Simulation summary

AlSiO3 (space group P-31m), -1% uniaxial strain along [1-100] / r2SCAN / hole effective mass (harmonic mean over directions) 0.852 m_e / strain energy 1.151 meV per atom / uniaxial stress σ (positive in tension) -3.448 GPa